According to scalar-relativistic r²SCAN, the I + Cs system (two neutral atoms in free space) (lowest electronic state found, relative to the separated-atom limit) (remark: not checked against measurements) has a pair interaction energy at an interatomic distance of 1.4 Å of 85.96 eV, a pair interaction energy at an interatomic distance of 1.5 Å of 62.00 eV, a pair interaction energy at an interatomic distance of 1.6 Å of 44.98 eV, a pair interaction energy at an interatomic distance of 1.8 Å of 23.67 eV, a pair interaction energy at an interatomic distance of 2 Å of 11.51 eV and a pair interaction energy at an interatomic distance of 2.2 Å of 4.456 eV.

At the GGA-PBEsol level, a (001)-stacked superlattice of perovskite-structured SrTiO3 and SrZrO3 (1 and 1 cation planes in turn, stress-free, space group Pc, pseudocubic axes a ≤ b) (remark: the same calculation in PBEsol on the r2SCAN+rVV10 structure missed its lab check) shows a clamped-ion permittivity ε∞,a of 5.09, a high-frequency relative permittivity ε∞ in the b direction of 5.09 and a high-frequency dielectric constant along c of 5.26.

At the r²SCAN level, the symmetric Σ17 [1-10] tilt boundary on (334) in RuAl with the CsCl structure shows a radius of the largest interstitial hole, to the nearest nucleus of 2.13 Å.

At the optB88-vdW//rev-vdW-DF2 level, CCHCH(O)CHCC* dissociation to CCHCH(O)CCC* + H* at the (10-11) surface of ruthenium (remark: the same calculation in rev-vdW-DF2 missed its lab check) shows an energy barrier for the surface reaction from the adsorbed initial state of 1.60 eV.

According to r²SCAN, an O atom (bonded to 3 In; 3.06 Å from the defect) at interstitial H (charge +1; as a hydroxyl; nearest metals In at 2.5 Å, In at 2.7 Å, Zn at 2.7 Å, In at 2.9 Å and In at 3.1 Å) in amorphous multicomponent oxide with In, Ga and Zn cations in a mole ratio of 10:1:1 (remark: such values missed their lab check; a learned potential made the glass) has a C_Q(¹⁷O) of 3.96 MHz and a η (EFG) of 0.78.

At the HISS level, fluorine substituting for oxygen in amorphous InGaZnO4 (O position, pre-defect bond distances (Å): 1.85 (Ga), 2.05 (Zn), 2.16 (In), 2.55 (In), EC − EF = 0, ref. ½F2 and ½O2) (remark: a learned potential made the glass; not checked against measurements; one site in one model) shows an energy required to form the defect in charge state +1 of -0.52 eV and an energy required to form the defect in charge state -1 of 0.49 eV.

At the rev-vdW-DF2//r²SCAN+rVV10 level, W(CO)6 adsorbed on a-Si3N4 slab terminated by NH2 (4.3 nm⁻²) and NH (4.3 nm⁻²) (supercell area of 1.16 nm²) (remark: not checked against measurements; one patch of a glass that a learned potential made; the slab has a lower form) shows an adsorption energy of the intact molecule, negative when bound of -0.47 eV.

At the r²SCAN level, an O atom (bonded to 3 In and 1 Zn; 2.49 Å from the defect) at an O vacancy holding one H (charge -1; as H on metal; the missing O was bonded to 1 Ga and 2 Zn; nearest metals Zn at 1.6 Å, Zn at 1.9 Å, Ga at 2.0 Å, Zn at 2.9 Å and Ga at 3.3 Å) in amorphous multicomponent oxide with In, Ga and Zn cations in a mole ratio of 1:1:2 (remark: not checked against measurements; a learned potential made the glass; it may ionize in a larger cell; metals trap two of the electrons, and in HSE06 such forms are almost never as stable as charge +1; without the cell's charged background, about 0.2 eV higher per unit of positive charge; with the core hole its sign may differ) shows an initial-state O 1s core-level shift (CLS) from the mean O binding energy in the defect-free film of -0.64 eV and a change in the atom's initial-state O 1s binding energy on introducing the defect of -0.15 eV.